Simulation summary

Y2InGaAl3N7 (No. 8)
functional: r2SCAN
ΔE_mix vs. Cm In3GaAl3N7 and Cm Y3GaAl3N7: -0.119 meV/atom

YIn2GaAl3N7 (No. 8)
functional: optPBE-vdW
remark: doubtful: it includes the strain energy of another functional's geometry
ΔE_mix vs. Cm In3GaAl3N7 and Cm Y3GaAl3N7: -2.953 meV/atom